Computed values

We ran DD-PBE0 on HSE06 geometries on C on O's site in α-quartz SiO2 (space group P3221) (charge 0, spin 1, about C1 symmetry, nucleus: O with 2 Si at 1.61 to 1.62 Å, 2.73 Å from the atom with the most spin) and found that its ¹⁷O Fermi contact term is -12.3 MHz, its ¹⁷O anisotropic hfi parameter (A∥ − a)/2 is -1.98 MHz, its e²qQ/h for ¹⁷O is -5.22 MHz and its net spin within the atom's Voronoi cell is 0.030 electrons.